Crystal; Symmetry; Functional; Result
MgMnGe; P4/nmm, #129; r²SCAN; density of states at the Fermi energy 0.29 per eV per atom
Li2BaU2S7; I4/mmm, #139; r²SCAN; "conduction-band density-of-states effective mass 14 m0; effective density of states in the conduction band at 300 K 1.3e+21 per cm³; energy offset of the next same-spin conduction band 0.00 eV; m*_DOS,h 34 m0; Nv at 300 K 4.9e+21 per cm³; separation of the two highest valence bands in the VBM spin channel 0.00 eV"
Zr4GaC2Bi; P-6m2, #187; r²SCAN; "occupation n_2p per C atom 3.3; occupied C 2p band center relative to the Fermi level -3.38 eV; occupation n_6s per Bi atom 1.7; occupied Bi 6s band center relative to the Fermi level -11.80 eV; occupation n_6p per Bi atom 3.4; occupied Bi 6p band center relative to the Fermi level -3.70 eV"
Rb3NaSi4; P21/c, #14; r²SCAN; "energy above the convex hull 0.0 meV/atom; atomization energy per atom 2.87 eV/atom; density ρ 2.44 g/cc"
RhPtBi2; P-3m1, #164; r²SCAN; density of states at the Fermi energy 0.51 per eV per atom
SrGd2O4; Pnma, #62; r²SCAN; "conduction-band density-of-states effective mass 1.1 m0; effective density of states in the conduction band at 300 K 2.8e+19 per cm³; energy offset of the next same-spin conduction band 0.26 eV; hole effective mass mp* 5.5 m0; m*_DOS,h 6.7 m0; Nv at 300 K 4.3e+20 per cm³"
Ba2Pt2Sn; C2/c, #15; r²SCAN; resistivity–mean free path product along the worst axis 34.2 ×10⁻¹⁶ Ω m²
K2S2O7; C2/c, #15; r²SCAN; energy separation between the two highest valence bands 0.00 eV